We ran GGA-PBEsol on Ta$_\text{Nb}$ in NbNiAl$_{2}$ in I$\bar{4}$m2, No. 119 (20% Ta doping) and found that its density of states within about 0.4 eV of the Fermi energy is 0.792 states/eV per atom.
When Al$_\text{Si}$ (site 1 of 3) in TaSi$_{3}$C$_{2}$Ge$_{2}$ in Cm, No. 8 (on 1 of 9 sublattice sites) is calculated with GGA-PBEsol, the density of states within about 0.4 eV of the Fermi energy is 0.215 states/eV per atom.
When Si$_{4}$GeC$_{3}$ in P$\bar{4}$3m, No. 215 is calculated with PBE+D2 (remark: doubtful), the density of states within about 0.4 eV of the Fermi energy is 0.117 states/eV per atom.
When K2WBr2Cl4 in I4/mmm, no. 139 is calculated with GGA-PBEsol (remark: doubtful), the density of states within about 0.4 eV of the Fermi energy is 0.767 states/eV per atom.
We ran MS2 on Hf3Zr3CN5 in Cm and found that its density of states within about 0.4 eV of the Fermi energy is 0.253 states/eV per atom.
We ran GGA-PBEsol on TiTaWN$_{3}$ in P3m1, No. 156 and found that its density of states within about 0.4 eV of the Fermi energy is 0.277 states/eV per atom.
When V$_\text{Mo}^{×}$ in TaMoS$_{2}$Se$_{2}$ in P3m1, No. 156 (24 atoms per supercell) is calculated with vdW-DF-cx, the density of states within about 0.4 eV of the Fermi energy is 0.654 states/eV per atom.
When Cl$_\text{O}$ in CuO in P6$_{3}$mc, No. 186 (on 1 of 18 sublattice sites) is calculated with LDA, the density of states within about 0.4 eV of the Fermi energy is 1.004 states/eV per atom.